Calculated properties

formula & space group & system & functional & remark & result \\
\hline
Ir₆Cd₃Al₂Ga & Cmmm & - & GGA-PBEsol & - & density of states within about 0.4 eV of the Fermi level 0.459 states/eV per atom; shear modulus (Hill average) 83.07 GPa; Young's modulus (Hill average) 220.1 GPa; highest zone-centre vibration of the computed cell 350.4 cm⁻¹; energy of mixing from Ir2CdAl and Ir2CdGa in the P4/mmm structure 0.490 meV/atom; Poisson's ratio (Hill average) 0.325 \\
Na₄BaP₂ & R3̄m & with the lattice vectors of Na₄BaAs₂ & DD-RSH-CAM & - & theoretical smallest direct gap 1.272 eV \\
NaInF₂Cl₂ & P4/mmm & - & PET-MAD-S 1.6 (machine-learned potential) & doubtful: the cell is unstable against strain in DFT & elastic constant C11 140.0 GPa; elastic constant C12 5.18 GPa; elastic constant C13 12.74 GPa; elastic constant C33 97.70 GPa; elastic constant C44 -40.76 GPa \\
KLi6PO6 & R-3m & - & GGA-PBEsol & - & elastic constant C13 47.97 GPa; elastic constant C33 235.4 GPa; elastic constant C44 73.22 GPa; Poisson's ratio (Hill average) 0.236; longitudinal speed of sound in a polycrystal 8.304 km/s; transverse speed of sound in a polycrystal 4.880 km/s \\